Compound; Space group; System; Theory; Remark; Result
Σ53 (6-41)[11-2] symmetric tilt grain boundary in fcc Cu; -; -; r2SCAN + Landauer transport; "this method missed its lab check; may depend on the cell's size"; "AR 0.0961 fΩ m²; mean reflection coefficient for electrons 10.0 %; area-normalised Landauer conductance, G/A 1.043 ×10¹⁵ S/m²"
gaseous W(NH2)⁺; -; quintet, cation of: amidotungsten; ωB97X-D3(BJ); -; "harmonic normal-mode frequency no. 1 of 6 counted from the lowest 681 1/cm; harmonic normal-mode frequency no. 2 of 6 counted from the lowest 744 1/cm; harmonic normal-mode frequency no. 3 of 6 counted from the lowest 795 1/cm; harmonic normal-mode frequency no. 4 of 6 counted from the lowest 1573 1/cm; harmonic normal-mode frequency no. 5 of 6 counted from the lowest 3482 1/cm; harmonic normal-mode frequency no. 6 of 6 counted from the lowest 3574 1/cm"
Ce-substituted Pbca HfO2 (antipolar orthorhombic), Ce/(all cations) = 25%; -; zero external stress, random alloy modelled by one Hf24Ce8O64 SQS; r2SCAN+rVV10; not checked against measurements; relative energy with respect to the ferroelectric Pca2_1 phase -3.4 meV per formula unit
α-quartz SiO2; P3221; Cd on Si's site, charge -2, atom: O with 1 Si at 1.56 Å and 1 Cd at 2.12 Å, 2.1 Å from the defect; r2SCAN; -; "ground-state partial charge on oxygen from Bader analysis -1.50 e; shift in the QTAIM atomic charge of O from its value in the defect-free crystal 0.12 e"
CuAl2; I4/mcm; Au migration by the vacancy mechanism, on Al's site, paired with a vacancy of Al; r2SCAN; not checked against measurements; impurity–vacancy binding energy (positive if attractive) 0.19 eV
molybdenum; #229; free-standing 0.67 nm thick (110) film, 3 layers of atoms, upper face decorated with ordered chlorine adatoms at an areal density of 7.1 nm⁻²; PBEsol on rescaled r2SCAN geometries; "not checked against measurements; the adsorbed atoms are so close that they probably repel and overlap"; E_ads per Cl atom (vs. ½ Cl2, negative = exothermic, ZPE excluded) -2.80 eV
the gas-phase dissociative electron attachment e⁻ + MoMeF → MoF + CH3⁻; -; -; ωB97M-V//ωB97X-D3(BJ); not checked against measurements; thermochemical threshold at 0 K 2.39 eV
one Re adatom on free-standing monolayer 1H-MoS2 with a 21.8° pentagon/heptagon tilt grain boundary (S-S bonded); -; -; r2SCAN+rVV10; "not checked against measurements; the atom falls into the opening, which then holds it; leaving the opening costs more"; penetration barrier through the sheet from the landing site 0.00 eV
an O vacancy near the interface of HfO2/SiO2 on Si(001) (model 2); -; 0.8 Å into the amorphous SiO2 from interface 1, the upper (001) face of Si against SiO2, total charge 0, reaction: Si-Si + H2O → Si-OH + H-Si; HSE06; "one path at one site in one model; not checked against measurements"; "forward activation energy 1.06 eV; E_a,rev 2.75 eV; reaction energy, ΔE -1.69 eV"
Cu2O(100) with 5.6 bridging OH/nm² (model of native copper oxide); -; reaction HfCp2Cl2 → Hf(C5H5)2Cl* + Cl* (HfCp2Cl2 = dichlorobis(cyclopentadienyl)hafnium), cell footprint 1.43 nm²; HSE06-D3(BJ)//r2SCAN+rVV10; r2SCAN+rVV10 missed its lab check on barriers; "activation barrier from the adsorbed state 0.39 eV; saddle-point energy relative to the isolated reactants -1.06 eV"
hexagonal SiC (4H, P6₃mc) with 3.0×10²¹ Bi atoms/cm³ occupying 6.25% of the Si positions; -; ordered array of neutral impurities on quasi-cubic (k) sites, 4 nearest-neighbor C, pure host's r2SCAN lattice, local symmetry 3m, spin-orbit coupling neglected; TASK on r2SCAN geometries; "not checked against measurements; another form is close in energy, and other methods may prefer it; its carriers are neither clearly free nor bound"; "E_V(doped) − E_V(undoped) with the host cores aligned -0.017 eV; band-unfolding weight of the VBM state 83 %; projection of the VBM state onto Bi 7.2 %"
Si(100)-(2×1), with one H on each dimer atom; -; "reaction [C4H10O3P]* + Ru(tmm)(CO)3 → [C4H10O3P]Ru(tmm)(CO)2* + CO (Ru(tmm)(CO)3 = tricarbonyl(trimethylenemethane)ruthenium) at a full inhibitor layer of butylphosphonic acid (bound by BuPO3H2 + H* → PC4H10O3* + H2; 5.1 per nm²), 1.18 nm² cell"; r2SCAN+rVV10; "not checked against measurements; from a constrained structure, not a true saddle"; "saddle-point energy relative to the isolated reactants 5.54 eV; activation barrier from the adsorbed state 6.00 eV"
SiH2 on Ru(0001)-(1×1)-H with H in fcc hollow sites; -; adsorbed without dissociation, 0.99/nm²; RPBE; a bond of the surface opens; shortest interfacial Si-Ru bond, adsorbate Si to substrate Ru 2.38 Å
gas-phase dissociative electron attachment e⁻ + SiH3(OPh) → SiH2(OPh) + H⁻; -; -; B2GP-PLYP-D3(BJ)//ωB97X-D3(BJ); not checked against measurements; thermochemical threshold at 0 K 3.34 eV
non-crystalline Ga2O3; -; "O atom (bonded to 3 Ga; 2.80 Å from the defect) at an O vacancy holding two H (charge +2; as one H on metal and a hydroxyl; the missing O was bonded to 3 Ga; nearest metals Ga at 1.8 Å, Ga at 1.9 Å, Ga at 2.4 Å, Ga at 3.1 Å and Ga at 3.5 Å)"; r2SCAN; "such values missed their lab check; a learned potential made the glass"; "nuclear quadrupole coupling constant C_Q of ¹⁷O 4.88 MHz; electric field gradient asymmetry parameter 0.35"
polar orthorhombic (Pca21) ZrO2 with Al on 6.25% of the cation sites and Ta on 6.25% of the cation sites; -; (001) film at 0% biaxial strain, one quasi-random Zr28Al2Ta2O64 cell; r2SCAN; not checked against measurements; "cell length a 5.295 Å; cell length b 5.030 Å; c-axis length 5.071 Å"
zinc-blende SiGe; F-43m; S on Si's site, an ordered alloy, charge +2, Td symmetry; r2SCAN; -; "average distance between the defect S and its 4 neighbouring Ge atoms in a supercell of 64 lattice sites sampled at a single k-point 2.513 Å; total spin magnetic moment 0 μ_B"
clean NiAl(110) surface after uptake of 1.1 N atoms/nm²; -; reaction NH3(g) → N(surface) + 3/2 H2(g), simulation cell with a 0.92 nm² cross-section parallel to the surface; r2SCAN+rVV10; this method missed its lab check; coverage-averaged reaction energy, 0 → this coverage 0.46 eV
disilicon dinitride oxide; #36; zinc on the silicon site (ZnSi), charge 0, spin 1, about C1 symmetry, nucleus: Si with 1 O at 1.61 Å and 3 N at 1.71 to 1.73 Å, 1.73 Å from the atom with the most spin; DD-PBE0 on HSE06 geometries; the isotropic part lacks core polarization; "isotropic hyperfine constant a(²⁹Si) 16.1 MHz; ²⁹Si anisotropic hyperfine parameter b (with A∥ = a + 2b) 0.19 MHz"
zirconium-doped wurtzite Al0.75Sc0.25N (6.25% of the cation sites) with 2.08% compensating cation vacancies; -; (0001) film, ε_xx = ε_yy = -2%, single SQS cell (Al32Sc12Zr3N48); r2SCAN+rVV10; this method missed its lab check; electromechanical coupling coefficient k_t² 14.4 %
hydroxylated monoclinic HfO2(-111), with 2.3 terminal OH and 2.3 bridging OH per nm²; -; band of the O-H stretch of hydrogen-bonded OH bonded to two Hf (2 modes per cell) at the reacting site before the step OH* + EtSH → SEt* + H2O, 1.3 nm² cell; rev-vdW-DF2; such values missed their lab check in r2SCAN+rVV10; mean harmonic wavenumber weighted by IR intensity 2947 1/cm
substitutional B on Si sites at the (103)[010] symmetric tilt grain boundary of C11b-MoSi2; -; lowest-energy site, one solute atom per 0.99 nm²; r2SCAN; -; "closest B-Mo separation at the solute atom 2.36 Å; closest B-Si separation at the solute atom 2.37 Å; atoms-in-molecules (AIM) charge of the B solute atom -0.67 e; Voronoi cell volume of the B solute 12.7 Å^3"
a 6-atom Au cluster on bare GaN(10-10); -; unreacted with the surface; r2SCAN+rVV10; "this method missed its lab check; a larger cell may hold a lower, longer shape"; energy of the heaped or upright form less the flat-lying form -0.11 eV
amorphous In-Ga-Zn-O (In:Ga:Zn = 2:1:2); -; "O atom (neighbours Ga at 1.97 Å (which has 3 O), Zn at 2.01 Å (4 O), In at 2.15 Å (4 O), In at 2.32 Å (6 O); 2.5 Å from the defect) at an O vacancy (charge 0; the missing O was bonded to 1 In, 1 Ga and 1 Zn; nearest metals Ga at 1.5 Å, Zn at 1.6 Å, In at 2.2 Å, Zn at 3.3 Å and Zn at 3.4 Å)"; LAK on r2SCAN geometries; "such values missed their lab check; a learned potential made the glass"; "nuclear quadrupole coupling constant C_Q of ¹⁷O 1.73 MHz; electric field gradient asymmetry parameter 0.44"